Computed values

tetragonal BaCuSbF (P4/nmm) was studied in r2SCAN+rVV10, where its volume equals 22.4 Å³ per atom.
NaYMg2Cd4Te8 (P-3m1, no. 164) was studied in r2SCAN+rVV10, where its bulk modulus equals 38 GPa.
cubic Au<sub>3</sub>Hg (Pm-3m) was studied in GGA-PBEsol, where its energy of formation equals 0.01 eV per atom. As measured, Au3Hg (phase not stated) has a formation enthalpy of -2.5 kJ/mol.
Within HSE06+D3, monoclinic CuTeCl<sub>5</sub> (C2) is found to have a calculated band gap of 1.68 eV.
rhombohedral Bi<sub>2</sub>TeS<sub>2</sub> (R-3m) was studied in r2SCAN+rVV10, where its density equals 7.00 g/cm³ and its cohesive energy equals 3.06 eV/atom.
The (001) facet of tetragonal ZrNi<sub>2</sub>B<sub>2</sub>C (I4/mmm) (no spin) was studied in r²SCAN, where its surface energy equals 1.94 J/m².
Within r²SCAN, monoclinic GeSi<sub>5</sub>As<sub>4</sub> (C2/m) is found to have a volume of 23.9 Å³ per atom.
Within r2SCAN with spin-orbit coupling, NaLiCa4Sb2O2 (I4/mmm) is found to have a share of Rashba's pattern in the conduction edge's spins in r2SCAN of 0.00 % and a valley splitting of the valence edge in r2SCAN of 0.000 meV.
Co4Ni3Cu (I4/mmm) was studied in r²SCAN, where its largest atomic moment equals 1.99 μB, its magnetisation equals 1.29 T, its size of the spin polarisation at Fermi level equals 67 % and its lead of parallel spins over the best other order equals 100 meV per magnetic atom.
orthorhombic SnSiO<sub>4</sub> (Cmcm) (wavelength: 248, thickness: 2000, diameter: 80, bias: 5, gap: HSE06, bands: semilocal) was studied in HSE06, with r2SCAN's spin-orbit correction, where its calculated band gap in the photodiode equals 3.69 eV.
The (001) facet of tetragonal NdBiTe (P4/nmm) was studied in r2SCAN+rVV10, where its work function equals 5.40 eV.
cubic Li<sub>3</sub>CaHf<sub>12</sub>N<sub>16</sub> (Im-3m) was studied in r²SCAN, where its volume equals 11.3 Å³ per atom.
Within HSE06 with spin-orbit coupling where it matters, at 300 K, tetragonal Be<sub>3</sub>P<sub>2</sub> (I-42d) is found to have a density-of-states mass of the holes in HSE06 of 0.46 mₑ.
Within r2SCAN, Reuss's bound at 300 K, orthorhombic perovskite SmScO<sub>3</sub> is found to have a Reuss bulk modulus at 300 K by r2SCAN of 169.6 GPa.
orthorhombic BiIrSe<sub>3</sub> (Pnma) (temperature: 300) was studied in derived from AMSET without the carriers' screening of phonons (r2SCAN's bands fitted to HSE06's, with spin-orbit coupling), and from the phonons' Boltzmann equation (r2SCAN+rVV10), where its peak figure of merit with electrons at 600 K for the lattice scaled from 300 K equals 0.38.
The (031) facet of monoclinic Zn<sub>5</sub>In<sub>18</sub>AlO<sub>5</sub>N<sub>19</sub> (Pm) was studied in r2SCAN+rVV10, where its surface energy equals 1.58 J/m².
monoclinic Sc<sub>3</sub>S<sub>4</sub> (C2/m) was studied in r2SCAN+rVV10, where its energy of formation equals -2.20 eV per atom.
Within HSE, monoclinic K<sub>2</sub>TlZn<sub>6</sub>Sc<sub>3</sub>O<sub>12</sub> (C2/m) is found to have a calculated band gap of 3.75 eV.
Within r2SCAN with the coupling to phonons, Nb4C3O2 (R-3m) is found to have a Sommerfeld coefficient γ in r2SCAN of 22.87 mJ/(mol K²).
K4Hf2(O2)F10 (C2/m) was studied in r2SCAN0, where its calculated band gap equals 7.67 eV.
Within HSE, tetragonal ThMnSbN (P4/nmm) is found to have a calculated least direct gap of 1.36 eV.
Within G0W0 with spin-orbit coupling, chalcopyrite ZnSiN<sub>2</sub> is found to have a calculated band gap of 5.13 eV.
CaGaB2O5(OH) (Pna21) was studied in r²SCAN, where its shear modulus equals 41 GPa and its Young's modulus equals 107 GPa.
rhombohedral TlBiO<sub>3</sub> (R3c) was studied in HSE, where its net moment equals 0.00 μB per atom.